Compound & Symmetry & Theory & Remark & Calculated E_g [eV] & measured \\
\hline
Er2Ti2O7 & Fd-3m & hybrid DFT (HSE06) & 4f levels left out & 4.50 & - \\
ZnAlSbTe & Pmm2 & DFT (r2SCAN) & - & 1.06 & - \\
GeAs4Se7 & P-3m1 & hybrid DFT (HSE06) & - & 0.55 & - \\
wurtzite AlN & - & DD-RSH-CAM & - & 6.48 & band gap = 6.3 eV (direct) \\
La2NBr2F & Ibam & hybrid DFT (HSE06) & - & 3.87 & - \\
chalcopyrite ZnSnAs2 & I-42d & DD-RSH-CAM with spin-orbit coupling & - & 0.76 & band gap = 0.7 eV \\
Bi2AsS2 & C2/m & hybrid DFT (HSE06) & - & 0.61 & - \\
Rh2ZnSi & Fm-3m & DFT (r2SCAN) & - & 0.00 & - \\